{"formula": "amorphous Ga-Zn oxide (Ga:Zn = 1:1)", "case": "O atom (bonded to 1 Ga and 2 Zn; 3.15 Å from the defect) at an O vacancy (charge 0; the missing O was bonded to 3 Ga; nearest metals Ga at 1.6 Å, Ga at 1.7 Å, Ga at 2.4 Å, Zn at 3.0 Å and Zn at 3.4 Å)", "xc": "HSE06 on r2SCAN geometries", "remark": "such values missed their lab check; a learned potential made the glass", "C_Q(¹⁷O) [MHz]": 5.07}
{"formula": "amorphous Ga-Zn oxide (Ga:Zn = 5:1)", "case": "O atom (bonded to 3 Ga; 2.75 Å from the defect) at an O vacancy (charge +2; the missing O was bonded to 3 Ga; nearest metals Ga at 1.7 Å, Ga at 2.4 Å, Ga at 2.7 Å, Ga at 2.9 Å and Ga at 3.2 Å)", "xc": "LAK on r2SCAN geometries", "remark": "such values missed their lab check; a learned potential made the glass", "C_Q(¹⁷O) [MHz]": 5.80}
{"formula": "amorphous In-Ga oxide (In:Ga = 1:1)", "case": "O atom (bonded to 2 In and 1 Ga; 2.94 Å from the defect) at interstitial H (charge -1; as a hydroxyl; nearest metals Ga at 2.3 Å, Ga at 2.5 Å, In at 2.6 Å, Ga at 2.6 Å and In at 2.9 Å)", "xc": "HSE06 on r2SCAN geometries", "remark": "such values missed their lab check; a learned potential made the glass; metals trap two of the electrons, and in HSE06 such forms are almost never as stable as charge +1; includes a lasting rearrangement of the glass", "C_Q(¹⁷O) [MHz]": 6.08}
{"formula": "amorphous ternary oxide containing indium and zinc in a mole ratio of 1 to 3", "case": "O atom (neighbours Zn at 1.87 Å (which has 4 O), Zn at 1.92 Å (4 O), Zn at 1.96 Å (4 O); 3.88 Å from the defect) at an O vacancy holding one H (charge -1; as H on metal; the missing O was bonded to 1 In and 3 Zn; nearest metals In at 1.5 Å, Zn at 1.8 Å, Zn at 1.9 Å, Zn at 2.2 Å and In at 3.3 Å)", "xc": "LAK on r2SCAN geometries", "remark": "such values missed their lab check; a learned potential made the glass; it may ionize in a larger cell; metals trap two of the electrons, and in HSE06 such forms are almost never as stable as charge +1", "C_Q(¹⁷O) [MHz]": 3.89, "EFG tensor asymmetry": 0.74}